HSE06+SOC run on In0.4375Al0.5625As0.25Sb0.75/In0.0625Al0.9375Sb on GaSb(001) finished: conduction band step from In₀.₄₃₇₅Al₀.₅₆₂₅As₀.₂₅Sb₀.₇₅ to In₀.₀₆₂₅Al₀.₉₃₇₅Sb = 0.240 eV, valence band step from In₀.₀₆₂₅Al₀.₉₃₇₅Sb to In₀.₄₃₇₅Al₀.₅₆₂₅As₀.₂₅Sb₀.₇₅ = 0.081 eV, calculated Eg(In₀.₄₃₇₅Al₀.₅₆₂₅As₀.₂₅Sb₀.₇₅) = 1.081 eV, calculated Eg(In₀.₀₆₂₅Al₀.₉₃₇₅Sb) = 1.402 eV
a dielectric-dependent hybrid+SOC run on β-Al0.25In0.25Ga1.5O3/β-Al0.5Ga1.5O3 on β-Al0.25In0.25Ga1.5O3(010) finished: conduction band step from β-Al₀.₂₅In₀.₂₅Ga₁.₅O₃ to β-Al₀.₅Ga₁.₅O₃ = 0.449 eV, calculated Eg(β-Al₀.₂₅In₀.₂₅Ga₁.₅O₃) = 4.944 eV, calculated Eg(β-Al₀.₅Ga₁.₅O₃) = 5.315 eV